1. Pd2AgTe4 in Fd-3m: SG4 density of states within about 0.4 eV of the Fermi level 0.571 states/eV per atom
2. Ti2RuCoSi2 in Pmn21: PBEsol density of states within about 0.4 eV of the Fermi level 0.703 states/eV per atom, shear modulus (Hill average) 91.32 GPa, Young's modulus (Hill average) 237.9 GPa, Poisson's ratio (Hill average) 0.303, longitudinal speed of sound in a polycrystal 7.097 km/s, transverse speed of sound in a polycrystal 3.774 km/s
3. CoS in P-3m1, substitutional Ni on the Co site (NiCo), 1-in-18 replacement: AM05 density of states within about 0.4 eV of the Fermi level 0.879 states/eV per atom
4. MgLa4Co in F-43m: HSE06 density of states within about 0.4 eV of the Fermi level 0.798 states/eV per atom
5. PuO2 in Fm-3m: PBEsol (remark: doubtful) density of states within about 0.4 eV of the Fermi level 1.141 states/eV per atom, spin polarisation near the Fermi level 100 %
6. Zr4AuGaN2 in P-6m2: r2SCAN density of states within about 0.4 eV of the Fermi level 0.449 states/eV per atom
7. AuCu14Zn in Amm2, neutral Cu-site vacancy (VCu) (site 1 of 7), 48 atoms/cell: PBEsol density of states within about 0.4 eV of the Fermi level 0.304 states/eV per atom
8. β1-Cu3Al in Fm-3m, Li substituting for Al, 1 in 8: r2SCAN density of states within about 0.4 eV of the Fermi level 0.260 states/eV per atom
9. A15 V3Ni: LDA (VWN) density of states within about 0.4 eV of the Fermi level 1.348 states/eV per atom
10. Y8Si3PTe4 in R-3m: HSE06 density of states within about 0.4 eV of the Fermi level 0.173 states/eV per atom
11. HfIr5Al4 in P4/mmm: r2SCAN+D3(BJ)-ATM (remark: doubtful) density of states within about 0.4 eV of the Fermi level 0.176 states/eV per atom
12. TaVMo in Imma: r2SCAN density of states within about 0.4 eV of the Fermi level 0.503 states/eV per atom, energy of mixing from TaV2 and TaMo2 in the Fd-3m structure -110.7 meV/atom
13. ordered Mg0.5Zn0.5La2 in P4/mmm: rev-vdW-DF2 density of states within about 0.4 eV of the Fermi level 1.191 states/eV per atom
14. TaV2 Laves phase in Fd-3m, substitutional Pt on the vanadium site (Pt_V), 1-in-16 replacement: BEEF-vdW density of states within about 0.4 eV of the Fermi level 0.812 states/eV per atom
15. W2Ir9Pt in P4/mmm, neutral W-site vacancy (VW), 48 atoms/cell: r2SCAN density of states within about 0.4 eV of the Fermi level 0.725 states/eV per atom
16. Fe2CoSn3 in Cmmm: optB88-vdW density of states within about 0.4 eV of the Fermi level 0.887 states/eV per atom, spin polarisation near the Fermi level -45.00 %, largest spin moment on one atom 1.466 μB